r2SCAN molecular dynamics gives the recoil ejection of Zn from the surface of clean wurtzite ZnO(10-10) surface (cell 1.34 nm², 0 K, Zn lying 0.34 Å below the highest atom (3 Zn-O bonds to the surface) recoiling with 10.81 eV at 50° from the outward normal, azimuth random and open, single trajectory) (remark: may be off, as the trajectory didn't conserve energy well) a kinetic energy of the Zn along the normal (at 14.52 fs) of 4.40 eV, a kinetic energy of the Zn along the normal (at 29.77 fs) of 3.38 eV, a kinetic energy of the Zn along the normal (at 45.56 fs) of 2.48 eV, a kinetic energy of the Zn along the normal (at 65.9 fs) of 1.61 eV, a kinetic energy of the Zn along the normal (at 94.42 fs) of 0.88 eV and a kinetic energy of the Zn along the normal (at 127.39 fs) of 0.58 eV.